Computed values

Ga11O15N (space group P1); HSE06; total magnetic moment per atom 0.00 μB per atom
HgPtTe2Cl2 (space group P3121); r²SCAN+rVV10; total magnetic moment per atom 0.00 μB per atom
Gd2Mn2Ni6Cu9 (space group R-3m); r2SCAN; total magnetic moment per atom 0.00 μB per atom
SiC (space group P3m1); HSE06; total magnetic moment per atom 0.00 μB per atom